Calculated properties

* CuSr2F6 (Cmce, No. 64), neutral V_F (3-fold site), 36-atom supercell, elemental reference states: PBEsol formation enthalpy 3.60 eV
* Cu4La5P4O4Cl2 (I4/mmm, No. 139), neutral P_Cl, 38-atom supercell, elemental reference states: PBEsol (remark: doubtful: a missing or small moment may come from starting with too little spin, or none) formation enthalpy 5.57 eV
* Al3Ga3Sc2N8 (Pm, No. 6), neutral Al_Ga (site 1 of 3), 32-atom supercell, elemental reference states: r2SCAN formation enthalpy -1.89 eV
* Mo4SSe5Te2 (P3m1), neutral Mo vacancy (site 3 of 4), 36-atom cell, from the pure elements: MACE-MPA-0+D3(BJ) (machine-learned potential) formation enthalpy 3.74 eV
* MnAu14Ge (Amm2), neutral Mn-on-Au antisite (site 6 of 7), 32-atom cell, from the pure elements: r2SCAN formation enthalpy -0.89 eV
* HfCoAl2 (P4/mmm), neutral Co vacancy, 32-atom cell, from the pure elements: PET-OMat-S (machine-learned potential) formation enthalpy 0.98 eV
* AlCr2VB4 (Pmmm, No. 47), neutral O_i, 32-atom supercell, elemental reference states: r2SCAN formation enthalpy -1.53 eV
* SnK2Se3 (P-1, No. 2), neutral Sn_i, 36-atom supercell, elemental reference states: AM05 (remark: doubtful: it includes the strain energy of another functional's geometry) formation enthalpy 0.66 eV
* AlMn5Nb4 (P4/mmm, No. 123), neutral V_Mn (next to 6 Mn and 8 Nb), 40-atom supercell, elemental reference states: MACE-MPA-0 (machine-learned potential) formation enthalpy 1.90 eV
* SnPd4 (Fdd2, No. 43), neutral V_Pd (13-fold site), 30-atom simulation cell, Pd-rich chemical potentials: SG4 (remark: doubtful: it includes the strain energy of another functional's geometry) formation enthalpy 1.32 eV
* PdCsTe (C2/m, No. 12), neutral V_Cs, 36-atom supercell, elemental reference states: PBEsol formation enthalpy 2.28 eV
* WMoSSe2Te (P3m1), neutral S-on-W antisite (next to 6 Se), 48-atom cell, from the pure elements: optB88-vdW (remark: doubtful: it includes the strain energy of another functional's geometry) formation enthalpy 5.03 eV